orthorhombic ZnCuO$_2$(110) slab (space group Pmma), 6.0 Å thick film by r2SCAN+D3(BJ)-ATM (remark: doubtful: it includes the strain energy of another functional's geometry) => surface energy per unit area 1.14 J/m^2
trigonal GaInNAs(11$\bar{2}$0) slab (space group P3m1), 3.7 Å thick film by PET-MAD-S 1.6 (machine-learned potential) => surface energy per unit area -0.08 J/m^2
Mo4Ag (space group Fmmm), (010) surface, 4.4 Å film by DFT-PBE => surface energy per unit area 1.98 J/m^2
MnCoPdNi (space group Pmm2), (110) surface, 6.3 Å film by DFT-PBE (remark: doubtful: it includes the strain energy of another functional's geometry) => surface energy per unit area 1.86 J/m^2
cubic hafnium silicate(110) slab (space group F$\bar{4}$3m), 8.7 Å thick film by vdW-DF-cx (remark: doubtful: it includes the strain energy of another functional's geometry) => surface energy per unit area 1.65 J/m^2
hübnerite (manganese tungstate), (001)-oriented surface, 5.0 Å thick film by DFT-PBE (remark: doubtful: it includes the strain energy of another functional's geometry) => surface energy per unit area 0.73 J/m^2
orthorhombic ordered NiGe$_{0.5}$Si$_{0.5}$(110) slab (space group Pmm2), 4.5 Å thick film by DFT-PBEsol => surface energy per unit area 1.05 J/m^2
orthorhombic ordered Ge$_{0.5}$Si$_{0.5}$O$_2$(010) slab (space group Cmmm), 6.1 Å thick film by DFT-r2SCAN => surface energy per unit area 1.00 J/m^2
trigonal CdZn$_2$Mg$_3$Te$_6$(10$\bar{1}$0) slab (space group P31m), 20.1 Å thick film by WC (remark: doubtful: it includes the strain energy of another functional's geometry) => surface energy per unit area 0.34 J/m^2
cubic Ru$_2$Mg$_3$(001) slab (space group P4$_1$32), 3.4 Å thick film by DFT-PBEsol => surface energy per unit area 1.59 J/m^2
orthorhombic CoFeB$_2$(100) slab (space group Pmn2$_1$), 7.5 Å thick film by PET-OMat-S (machine-learned potential) => surface energy per unit area 2.97 J/m^2
ZnSiCS (space group R3m), (11-20) surface, 8.2 Å film by PET-OMat-S (machine-learned potential) => surface energy per unit area 0.72 J/m^2